DFT results

B at the Ga position (B_Ga) in α-gallium mononitride (defect charge of 0) was studied in DFT (r2SCAN) (remark: such values missed their lab check, which had only other elements), where its initial-state Ga 2p binding-energy shift from the perfect crystal (mean over 12 atoms 3.1 Å from the defect's centre) equals 0.07 eV.